Computed values

compound  symmetry  functional  result  expt.
DyBi$_{2}$O$_{4}$I  P4/mmm  r2SCAN shifted to the HSE06 gap  refractive index at 589 nm (E ⊥ c) 2.59; n$_{c}$(589 nm) 2.48  -
Sn$_{2}$GeS$_{4}$  P2$_{1}$/m  r2SCAN+rVV10 shifted to the HSE06 gap  real part of the refractive index at 589 nm with the electric field 32° off the a axis 3.14; 589 nm refractive index for polarization 15° off the c-axis 3.35; refractive index for 589 nm light polarised parallel to the b-axis 3.36  -
NaBiHgF$_{6}$  P3  r2SCAN shifted to the HSE06 gap  refractive index at 589 nm (E ⊥ c) 1.76; n$_{c}$(589 nm) 1.77  -
MgIn$_{2}$SnAs$_{4}$  I$\bar{4}$2m  r2SCAN+rVV10 shifted to the HSE06 gap  refractive index at 589 nm (E ⊥ c) 3.79; n$_{c}$(589 nm) 3.85  -
RbAgFeBr$_{5}$  C2/c  r2SCAN+U+rVV10 shifted to the HSE06 gap  n$_{c}$(589 nm) 1.80; real part of the refractive index at 589 nm with the electric field 25° off the a axis 1.98; 589 nm refractive index along an indicatrix axis inclined at 13° to b 2.18  -
Tl$_{3}$Pr$_{2}$AcS$_{6}$  C2/m  r2SCAN+rVV10 shifted to the HSE06 gap  n (E ∥ a, λ = 589 nm) 2.70; refractive index for 589 nm light polarised parallel to the b-axis 2.70; n(589 nm, E ⊥ ab) 2.72  -
AsTeS$_{3}$  P2$_{1}$/c  r2SCAN shifted to the HSE06 gap + spin-orbit coupling  refractive index for 589 nm light polarised parallel to the b-axis 3.05; 589 nm refractive index for polarization 29° off the c-axis 3.20; real part of the refractive index at 589 nm with the electric field 31° off the a axis 4.75  -
BaAg2CuV2O8  P-1  r2SCAN shifted to the HSE06 gap  refractive index at 589 nm nearly normal to the ac plane 2.12; real part of the refractive index at 589 nm with the electric field 17° off the a axis 2.16; 589 nm refractive index for polarization 18° off the c-axis 2.18  -
Ba$_{2}$Se$_{3}$  Cmc2$_{1}$  r2SCAN+rVV10 shifted to the HSE06 gap  n (E ∥ a, λ = 589 nm) 2.43; refractive index for 589 nm light polarised parallel to the b-axis 5.05; n$_{c}$(589 nm) 2.42  -
C$_{10}$H$_{12}$ClNO$_{3}$S  P$\bar{1}$  r2SCAN+rVV10 shifted to the HSE06 gap  589 nm refractive index along an indicatrix axis inclined at 39° to b 1.58; real part of the refractive index at 589 nm with the electric field 18° off the a axis 1.75; 589 nm refractive index along an indicatrix axis inclined at 57° to b 1.86  -
CoF$_{3}$  P4/mbm  r2SCAN+U shifted to the HSE06 gap  refractive index at 589 nm (E ⊥ c) 1.68; n$_{c}$(589 nm) 1.62  CoF3 (R-3c): refractive index = 1.703 (at 589 nm, in the basal plane), refractive index = 1.726 (at 589 nm, along c)
NbVO4  P21/c  r2SCAN+U shifted to the HSE06 gap  589 nm refractive index for polarization 5° off the c-axis 2.38; refractive index for 589 nm light polarised parallel to the b-axis 2.49; refractive index at 589 nm nearly normal to the bc plane 2.59  -
RbCdPdF$_{6}$  Imma  r2SCAN shifted to the HSE06 gap  n (E ∥ a, λ = 589 nm) 1.66; refractive index for 589 nm light polarised parallel to the b-axis 1.77; n$_{c}$(589 nm) 1.68  -
Cs$_{3}$LaBi$_{2}$S$_{6}$  C2/m  r2SCAN+rVV10 shifted to the HSE06 gap  n(589 nm, E ⊥ ab) 2.57; refractive index for 589 nm light polarised parallel to the b-axis 2.79; n (E ∥ a, λ = 589 nm) 2.79  -
BaTeO$_{3}$  P2$_{1}$  r2SCAN shifted to the HSE06 gap  n(589 nm) for E ⊥ bc 1.74; n$_{c}$(589 nm) 1.78; refractive index for 589 nm light polarised parallel to the b-axis 1.81  -
SrLaO$_{2}$At  P2$_{1}$/m  r2SCAN+rVV10 shifted to the HSE06 gap  refractive index at 589 nm nearly normal to the bc plane 2.03; refractive index for 589 nm light polarised parallel to the b-axis 2.07; 589 nm refractive index for polarization 6° off the c-axis 2.12  -
SrMoON$_{2}$  Pmc2$_{1}$  r2SCAN shifted to the HSE06 gap  n (E ∥ a, λ = 589 nm) 4.70; refractive index for 589 nm light polarised parallel to the b-axis 2.84; n$_{c}$(589 nm) 2.63  -
K$_{3}$CePu$_{2}$O$_{9}$  Cm  r2SCAN shifted to the HSE06 gap  real part of the refractive index at 589 nm with the electric field 33° off the a axis 2.27; refractive index for 589 nm light polarised parallel to the b-axis 2.68; 589 nm refractive index for polarization 33° off the c-axis 3.04  -
TlCo2PaO6  Cmcm  r2SCAN+U shifted to the HSE06 gap  n (E ∥ a, λ = 589 nm) 2.18; refractive index for 589 nm light polarised parallel to the b-axis 2.35; n$_{c}$(589 nm) 1.97  -
Sc(SeO3)Br  Pnma  r2SCAN shifted to the HSE06 gap  n (E ∥ a, λ = 589 nm) 1.97; refractive index for 589 nm light polarised parallel to the b-axis 2.03; n$_{c}$(589 nm) 2.07  -
C$_{16}$H$_{18}$CuN$_{4}$O$_{12}$  P$\bar{1}$  r2SCAN+rVV10 shifted to the HSE06 gap  589 nm refractive index along an indicatrix axis inclined at 16° to b 1.50; real part of the refractive index at 589 nm with the electric field 50° off the a axis 1.79; 589 nm refractive index for polarization 34° off the c-axis 1.89  -
Sr$_{2}$CePuO$_{6}$  P2$_{1}$/c  r2SCAN shifted to the HSE06 gap  refractive index for 589 nm light polarised parallel to the b-axis 2.09; refractive index at 589 nm nearly normal to the bc plane 2.09; 589 nm refractive index for polarization 6° off the c-axis 2.12  -
RbCuNpSe$_{3}$  Cmcm  r2SCAN+rVV10 shifted to the HSE06 gap  n (E ∥ a, λ = 589 nm) 3.11; refractive index for 589 nm light polarised parallel to the b-axis 2.47; n$_{c}$(589 nm) 3.61  -
AgBiO$_{2}$  P6$_{3}$/mmc  r2SCAN shifted to the HSE06 gap + spin-orbit coupling  refractive index at 589 nm (E ⊥ c) 2.76; n$_{c}$(589 nm) 2.46  -